DFT results

ScAgSe₂ (R3m, rhombohedral) | PBE | formation energy -1.10 eV/atom
RuMg₂H₆ (Fm-3m, cubic) | r2SCAN+rVV10 | computed least direct gap 3.49 eV